First-principles data

We ran HSE on Fe on Mo's site beside an adatom of H in free-standing monolayer 2H-MoS2 (remark: such sites, shapes and spins missed their lab check) and found that its distance from the Fe atom to its nearest neighbour, S (charge +2) is 2.27 Å, its Bader charge of the Fe atom (charge +2) is 0.93 e, its distance from the H atom to its nearest neighbour, S (charge +2) is 1.35 Å, its height of the H atom above the sheet's outer atomic plane (charge +2) is 1.20 Å, its Bader charge of the H atom (charge +2) is 0.07 e and its net spin moment (charge +1) is 2 μB.
When interstitial H in zinc-blende ZnSe in F-43m (in its lowest form at each charge) is calculated with HSE (remark: it may have changed its form; not checked against measurements), the change in formation energy at -2% biaxial strain in the (001) plane in the most favourable orientation (charge +1, Fermi level at the valence band top) is 146 meV.
We ran r²SCAN on B at the (11-21)[1-100] symmetric tilt grain boundary in hcp Ru (most stable interstitial site, one solute atom per 0.84 nm²) (remark: this method missed its lab check) and found that its segregation energy from an interstitial site in bulk Ru (negative if bound) is -0.35 eV.
When an O atom (bonded to 2 Hf at 2.05 Å and 1 Zr at 2.15 Å; 1.4 Å into the amorphous Hf0.5Zr0.5O2 from the interface) in a stack of amorphous Hf0.5Zr0.5O2 on amorphous SiO2 is calculated with r2SCAN ΔSCF on HSE06 geometries (remark: atoms' shifts narrowly missed their lab check; one small model of the interface), the core-level O 1s binding-energy shift (relative to the mean line inside the amorphous Hf0.5Zr0.5O2) is 0.32 eV.
We ran LAK on r2SCAN geometries on In-substituted SiGe (F-43m, 3.7% In occupancy on the Si site, 8.7×10²⁰ cm⁻³) (ordered alloy, periodic array of neutral dopants, at the undoped r2SCAN lattice, no spin-orbit coupling) (remark: not checked against measurements) and found that its shift of the valence band edge on doping (aligned at the host's cores) is 0.280 eV, its spectral weight kept by the valence band edge is 76 %, its share of the valence band edge on In is 9.7 %, its shift of the conduction band edge on doping (aligned at the host's cores) is 0.055 eV, its spectral weight kept by the conduction band edge is 97 % and its share of the conduction band edge on In is 1.4 %.
When bis(cyclopentadienyl)dimethylhafnium adsorbed on a full inhibitor layer of butylphosphonic acid (bound by BuPO3H2 → PC4H10O3* + ½ H2; 5.4 per nm²), less one molecule per cell, on bare W(110) (1.48 nm² cell, gas at 10 Pa) is calculated with transition-state theory on optB88-vdW//r2SCAN+rVV10 (remark: not checked against measurements; its electronic state is in doubt; the reference layer relaxed to a lower form; with estimated vibrations), the log10 of the equilibrium fractional coverage by the intact molecule, ignoring reactions (250 °C) is -8.3.
We ran harmonic transition-state theory on r2SCAN+rVV10//rev-vdW-DF2 on the elementary step *SiI3N(C(CH3)(NCH3))(CH3) → *SiI2N(C(CH3)(NCH3))(CH3) + *I over NiSi2(111) (Si-terminated) (remark: the same calculation in rev-vdW-DF2 missed its lab check on barriers; a lower, chelated state may have been missed) and found that its log10 of the forward rate constant in s⁻¹ (200 °C) is 11.7, its log10 of the forward rate constant in s⁻¹ (300 °C) is 11.8 and its log10 of the forward rate constant in s⁻¹ (400 °C) is 11.9.
We ran transition-state theory on RPBE//r2SCAN+rVV10 on the etch step (*O)3Si(OH) + HF(g) → (*O)3SiF + H2O(g) (HF replacing OH, with a neighbouring group of the surface as the proton's relay) on hydroxylated α-cristobalite SiO2(101) with 4.9 single silanols per nm² (1.63 nm² cell) (remark: r2SCAN+rVV10 missed its lab check on barriers) and found that its log10 of the rate of crossing the barrier in s⁻¹ (from the gas at 1 Torr, per free site, 25 °C) is -29.1, its log10 of the rate of crossing the barrier in s⁻¹ (from the gas at 1 Torr, per free site, 250 °C) is -16.0, its log10 of the rate of crossing the barrier in s⁻¹ (from the gas at 1 Torr, per free site, 600 °C) is -9.1, its log10 of the rate constant of crossing the barrier in s⁻¹ (from the adsorbed state, 25 °C) is -24.7, its log10 of the rate constant of crossing the barrier in s⁻¹ (from the adsorbed state, 250 °C) is -9.1 and its log10 of the rate constant of crossing the barrier in s⁻¹ (from the adsorbed state, 600 °C) is -0.8.
We ran optB88-vdW//rev-vdW-DF2 on the reaction PF3* → PF2* + F* on Si-terminated PtSi(011) (axes b < a < c) (remark: not checked against measurements) and found that its reaction energy (each species adsorbed separately) is -1.25 eV.
We ran CCSD(T)//ωB97X-D3(BJ) on the gas-phase dissociative ionization e⁻ + Sb(vinyl)3 → Sb(vinyl)2⁺ + C2H3 + 2 e⁻ (remark: not checked against measurements) and found that its thermochemical threshold energy at 0 K is 9.95 eV.
When the O(i)-F(C) associate in 4H-SiC (4H polytype, charge +1, Cs symmetry, local vibrational mode: the only one, an asymmetric Si-O-Si stretch) is calculated with HSE06 at r2SCAN's lattice, the harmonic wavenumber is 1044 cm-1.
We ran LAK on r2SCAN geometries on F-43m SiGe with [In_Si] = 1.5×10²¹ cm⁻³ (6.25% of Si sites) (ordered alloy, periodic array of neutral dopants, at the undoped r2SCAN lattice, no spin-orbit coupling) (remark: the same calculation in HSE06 missed its lab check) and found that its calculated change in the band gap on doping (between the host-like band edges) is -0.199 eV.